Calculated properties

formula & symmetry & case & theory & remark & result \\
\hline
gas-phase dissociation MoCpBr2 → MoBr2 + Cp & - & - & B2GP-PLYP-D3(BJ)//ωB97X-D3(BJ) & not checked against measurements & bond strength (BDE, 0 K) 4.02 eV \\
elementary step CH3C(C)C(CC)CHCHCC* + * → CH3C(C)C(C)CHCHCC* + C* on Ru(0001) & - & - & optB88-vdW//rev-vdW-DF2 & not checked against measurements & ΔE of reaction with adsorbates at infinite separation -0.60 eV \\
gaseous Mo(OiPr)4 & - & - & PBE0-D3(BJ) & a ground state's spin is unsure & E_S − E_T 16.5 kJ mol⁻¹ \\
cyclo[CH2CH2CH2CH2CHCH] adsorbed on Si-terminated C49-TiSi2(021) (axes a < c < b) & - & - & optB88-vdW//rev-vdW-DF2 & the same calculation in rev-vdW-DF2 missed its lab check & adsorption energy (negative values indicate binding) -1.18 eV; ΔE_form (ref. CH4(g) and H2(g)) 4.04 eV \\
hydroxylated bixbyite In2O3(111), with 3.4 bridging OH per nm² & - & reaction O-H* + ZnMe2 → O-ZnMe* + CH4 (first ligand exchange), 1.78 nm² cell & RPBE//r2SCAN+rVV10 & not checked against measurements & ΔE_ads before reaction (negative if bound) 0.21 eV; net reaction energy including product desorption, from separated reactants to separated products -0.17 eV; E(separated products, best site found) − E(separated reactants) -0.99 eV; energy change from separated reactants to products still adsorbed on the surface 0.00 eV; E_des (product) -0.17 eV \\
amorphous HfO2 with 6.7 OH per 100 Å² of surface & - & reaction [C2H3O2]* + HfCp2Me2 → Me* + [C2H3O2]Hf(C5H5)2Me* (HfCp2Me2 = bis(cyclopentadienyl)dimethylhafnium) at a full inhibitor layer of acetic acid (bound by AcOH + OH* → C2H3O2* + H2O; 6.7 per nm²), simulation cell cross-section 1.19 nm² & r2SCAN+rVV10 & not checked against measurements; one patch of a glass that a learned potential made & ΔE_rxn (separated reactants → adsorbed products) 0.97 eV \\
aluminium & Fm-3m, #225 & strained along the (110) plane normal, no lateral cell relaxation & RPBE & past the first instability in r2SCAN & true stress in tension at 18% strain 8.91 GPa; true stress in tension at 21% strain 9.31 GPa; true stress in tension at 24% strain 9.62 GPa; true stress in tension at 27% strain 9.86 GPa; true stress in tension at 30% strain 10.0 GPa; true stress in tension at 33% strain 10.2 GPa \\
low-density non-crystalline InGaZnO4 (mass density 5.53 g/cm³) & - & O atom (bonded to 1 In, 1 Ga and 1 Zn; 2.68 Å from the defect) at an O vacancy (charge +2; the missing O was bonded to 1 In, 2 Ga and 1 Zn; nearest metals Ga at 2.1 Å, Ga at 2.2 Å, In at 2.5 Å, Zn at 2.8 Å and Ga at 3.7 Å) & r2SCAN meta-GGA & not checked against measurements; a learned potential made the glass; without the cell's charged background, about 0.2 eV higher per unit of positive charge; with the core hole its sign may differ & O 1s binding energy shift in the initial-state approximation, relative to the O mean in the pristine film -0.02 eV; initial-state O 1s core-level binding energy shift relative to the same atom in the defect-free structure 0.10 eV \\
t-phase Hf0.5Zr0.5O2 (P42/nmc) with 9.38% Ni (cation-site basis) and 4.69% compensating O vacancies (O-site basis) & - & fully relaxed, single Zr15Hf14Ni3O61 SQS & r2SCAN meta-GGA & the same calculation in r2SCAN+rVV10 missed its lab check; the tetragonal cell is distorted, and is tetragonal only on average & total energy difference with respect to the polar Pca2_1 polymorph -11.7 meV per formula unit \\
gas-phase dissociative electron attachment e⁻ + CuCp(NMe3) → CuCp⁻ + NMe3 & - & - & r2SCAN-D4//ωB97X-D3(BJ) & not checked against measurements; a structure keeps a stray imaginary mode & thermochemical onset at 0 K 0.73 eV \\
one In dopant at a first-layer Pt lattice site of the Pt(111) slab & - & - & r2SCAN+rVV10 on rescaled rev-vdW-DF2 geometries & the same calculation in rev-vdW-DF2 missed its lab check on pure metals & substitution energy of In for Pt (In referenced to gas-phase InH3 minus 3/2 H2, Pt to solid Pt) -4.36 eV; segregation energy relative to the equivalent site 4.6 Å below the surface (negative if this site is favored) -0.64 eV \\
gaseous Mo(PhEt)(CO) & - & name: carbonyl(ethylbenzene)molybdenum & PBE0-D3(BJ)//ωB97X-D3(BJ) & not checked against measurements & ionization energy without geometry relaxation 6.37 eV; IE_ad 6.21 eV; EA_v 0.52 eV; adiabatic electron affinity (EA_a) 0.77 eV; vertical photodetachment energy of the anion 1.02 eV \\
the gas-phase ion-pair formation e⁻ + AlH3(PMe3) → AlH2(PMe3)⁺ + H⁻ + e⁻ & - & - & r2SCAN-D4//ωB97X-D3(BJ) & not checked against measurements & thermochemical onset at 0 K 8.15 eV \\
a-InGaZnO (In:Ga:Zn = 1:2:1) & - & In atom (bonded to 5 O; 3.21 Å from the defect) at interstitial H (charge +1; as a hydroxyl; nearest metals Zn at 2.3 Å, Ga at 2.5 Å, In at 2.7 Å, Zn at 2.8 Å and Ga at 3.0 Å) & r2SCAN meta-GGA & such values missed their lab check, which had only other elements; a learned potential made the glass; includes a lasting rearrangement of the glass; the sign means little, as η is near 1 & C_Q (e²qQ/h) of ¹¹⁵In -175 MHz; quadrupole asymmetry parameter η 0.94 \\
alpha-quartz SiO2 & P3221 & As on Si's site next to Ge on Si's site, charge 0, spin 1/2, about C1 symmetry & DD-PBE0 on HSE06 geometries & this charge is never the stable one & sum of As atomic spin populations 0.37 electrons; sum of Ge atomic spin populations 0.00 electrons; sum of O atomic spin populations 0.63 electrons; sum of Si atomic spin populations 0.01 electrons \\
crystalline CoCl2 & R-3m & etch reaction CoCl2(s) + THF(g) → CoCl2(THF)(g) & RPBE//r2SCAN+rVV10 & only r2SCAN+rVV10 has a lab check's verdict & energy change of the overall reaction per etched atom 0.23 eV \\